Simulation summary

Compound; Space group; System; measured; Functional; Remark; Result
LiGdHg10Se4S8; P1, triclinic; -; -; HSE06; -; theoretical band gap 0.8 eV
Y2Mg2Si2Te(11-20); R3m, rhombohedral; -; -; r²SCAN; -; adsorption energy of whole NH3 in r2SCAN -1.30 eV
Cu15V9O32 (copper vanadium oxide); C2/m, monoclinic; -; -; r²SCAN; -; "density 5.27 g/cm³; energy above competing phases 27 meV/atom; cohesive energy 5.07 eV/atom; states at Fermi level 0.39 per eV per atom"
CaMnFeO4; Pnma; -; -; r2SCAN+U; -; volume 11 Å³ per atom
Tl2Sr11Zn23O36 (thallium strontium zinc oxide); P1, triclinic; without spin polarization; -; HSE06; -; formation energy -1.8 eV per atom
Cs2HfO3 (cesium hafnium oxide); Cmcm, orthorhombic; -; -; r2SCAN+rVV10; -; "mean surface energy of the equilibrium shape 0.55 J/m²; share of the equilibrium shape on its main form of face 42 %; flatness of the equilibrium shape 1.06; elongation of the equilibrium shape 1.65; sphericity of the equilibrium shape 0.91; formation energy of a 5 nm particle -2.666 eV per atom"
Nb4CuGe3 (niobium copper germanide); I4/mcm, tetragonal; -; -; r²SCAN; -; bulk modulus 181 GPa
rhombohedral K2Sn2O3; R-3m, rhombohedral; -; -; the study of doping limits (r2SCAN, against HSE06's band edges); -; p-type doping limit above the valence-band top -0.70 eV
V-Co-Sn compound VCoSn4; P4/nbm, tetragonal; (110) surface plane; -; r²SCAN; -; adsorption energy of whole H2 in r2SCAN -0.21 eV
Ag3VO4; C2/c; -; -; r²SCAN; -; formation energy -1.3 eV per atom
AgWO4 (silver tungsten oxide); P-1, triclinic; -; -; r²SCAN; -; "density 7.70 g/cm³; energy above competing phases 28 meV/atom; cohesive energy 5.27 eV/atom"
Li2Rh2ZnAl2Si; P-4m2, tetragonal; -; -; HSE06; -; theoretical band gap 0.0 eV
TiTaFeCoAs2; Pmn21; (010) surface, no spin; -; r²SCAN; -; ionization potential 4.0 eV
TiCuSi (titanium copper silicide); Pnma, orthorhombic; -; -; r²SCAN; -; formation energy -0.6 eV per atom
V2W2O11 (vanadium tungsten oxide); P-1, triclinic; (10-1) surface plane; -; band alignment in G0W0 (on r2SCAN's bands); a learned potential puts a cut that couldn't be used 0.18 J/m² lower; "ionisation energy by G0W0 8.92 eV; electron affinity by G0W0 at the most stable face 6.55 eV"
NaCuP2O6; C2/c; -; -; HSE06; -; theoretical band gap 4.0 eV
CaYGaGeO6(111); Pm, monoclinic; -; -; r2SCAN+rVV10; -; surface energy 1.7 J/m²
Ti-Ru-Rh-Al compound Ti2Ru2Rh2Al3; I4/mmm, tetragonal; -; -; r²SCAN; -; "shear modulus 86 GPa; Young's modulus 227 GPa"
MgZn3O4 (magnesium zinc oxide); Pmn2_1, orthorhombic; -; -; r2SCAN+rVV10; -; "density 5.04 g/cm³; energy above competing phases 30 meV/atom; cohesive energy 4.26 eV/atom"
Cd3ZnO4 (cadmium zinc oxide); Pmn2_1, orthorhombic; (010) surface plane; -; r2SCAN+rVV10; about 0.4 eV more on a face of like energy; "semilocal ionisation energy 5.74 eV; semilocal electron affinity 5.52 eV"
CsY3Sb2Te2; R-3m, rhombohedral; -; -; HSE06; -; theoretical least direct gap 1.59 eV
litharge (PbO); -; -; band gap 1.92 eV (α-PbO litharge, tetragonal); HSE06; -; theoretical band gap 1.9 eV
InAlP2 (indium aluminum phosphide); I-42d, tetragonal; -; -; HSE06; -; net magnetic moment 0.0 μB per atom
BiScCrO7; P-3; -; -; HSE06; -; theoretical band gap 2.1 eV